formula & space group & system & theory & remark & result \\
\hline
m-HfO2 & - & hydrogen–fluorine complex (H_i–F_i), charge -1, spin 1/2, about C1 symmetry, nucleus: Hf with 7 O at 2.08 to 2.27 Å and 1 H at 2.42 Å, with the most spin & HSE06 & this charge is never the stable one & ∫(ρ↑ − ρ↓) dV over the atom's Voronoi cell 0.328 electrons; l = 0 projected spin population in the atom's PAW sphere 0.002 electrons; integrated p spin density inside the atomic PAW sphere 0.003 electrons; d-orbital spin population in the atom's PAW sphere 0.295 electrons \\
diamond cubic Si & Fd-3m & vacancy of Si next to interstitial F, charge 0, spin 1/2, about Cs symmetry, nucleus: Si with 4 Si at 2.34 to 2.37 Å, 6.06 Å from the atom with the most spin, mean of 2 alike & PBEsol on HSE06 geometries & - & ∫(ρ↑ − ρ↓) dV over the atom's Voronoi cell 0.018 electrons \\
alpha-quartz SiO2 & - & substitutional vanadium on the silicon site, charge -1, spin 1, about C2 symmetry, nucleus: Si with 4 O at 1.58 to 1.63 Å, 3.16 Å from the atom with the most spin, mean of 2 alike, the lower in isotropic coupling's size of 2 such & DD-PBE0 on HSE06 geometries & - & ∫(ρ↑ − ρ↓) dV over the atom's Voronoi cell 0.004 electrons \\
β-Si3N4 & P63/m & interstitial Fe, charge +1, spin 3/2, about S6 symmetry, nucleus: Fe with 6 N at 2.44 Å, part of the defect and with the most spin & r2SCAN on HSE06 geometries & - & ∫(ρ↑ − ρ↓) dV over the atom's Voronoi cell 2.914 electrons \\
4H-SiC & - & substitutional copper on the silicon site, 4H polytype, charge -1, spin 1, on the hexagonal site of Si, about C3v symmetry, nucleus: Si with 4 C at 1.82 to 1.90 Å, 3.04 Å from the atom with the most spin, mean of 3 alike & r2SCAN on HSE06 geometries & not fully relaxed & ∫(ρ↑ − ρ↓) dV over the atom's Voronoi cell 0.008 electrons \\
bixbyite In2O3 & Ia-3 & silicon–nitrogen complex (Si_In–N_O), charge +3, spin 1/2, on the In site with 6 O at a mean 2.19 Å, about C1 symmetry, nucleus: In with 5 O at 2.09 to 2.31 Å, 3.56 Å from the atom with the most spin & DD-PBE0 on HSE06 geometries & - & ∫(ρ↑ − ρ↓) dV over the atom's Voronoi cell -0.001 electrons \\